First-principles data

AM05 gives SrCaAu2Zn [Imm2] a DOS within ~0.2 eV of E$_{F}$ of 0.476 states/eV per atom.
TPSS predicts that Si3Sn [Pm-3m] (remark: doubtful) has a DOS within ~0.2 eV of E$_{F}$ of 0.385 states/eV per atom.
r2SCAN meta-GGA gives ZnTi$_{4}$ [I4/mmm, tetragonal] (under biaxial strain of +1.2% in the (100) plane) a DOS within ~0.2 eV of E$_{F}$ of 1.188 states/eV per atom, an E(ε) − E(0) of 2.907 meV atom⁻¹ and a ⟨σ$_{∥}$⟩ (tension positive) of 2.459 GPa.
r2SCAN-L predicts that ZnY$_{3}$Mg$_{2}$ [P$\bar{3}$m1, trigonal] has a DOS within ~0.2 eV of E$_{F}$ of 1.107 states/eV per atom.
HSE06 hybrid DFT predicts that CuZrMg [P4/nmm, tetragonal] (keeping the MgZrAg lattice) has a DOS within ~0.2 eV of E$_{F}$ of 0.347 states/eV per atom.
r2SCAN meta-GGA predicts that Zn$_{2}$AgZr$_{3}$ [P4/mmm, tetragonal] (under biaxial strain of +1.6% in the (001) plane, other dimensions fixed) has a DOS within ~0.2 eV of E$_{F}$ of 0.646 states/eV per atom, an E(ε) − E(0) of 6.868 meV atom⁻¹ and a ⟨σ$_{∥}$⟩ (tension positive) of 3.471 GPa.
HSE06 hybrid DFT predicts that AlCu$_{2}$Ta [P4mm, tetragonal] has a DOS within ~0.2 eV of E$_{F}$ of 0.324 states/eV per atom and an average Fermi velocity of 6.965 10⁵ m/s.
optB86b-vdW predicts that Hf$_{2}$Mg$_{2}$AsP$_{3}$ [Pm, monoclinic] (under 6 GPa pressure) has a DOS within ~0.2 eV of E$_{F}$ of 0.175 states/eV per atom.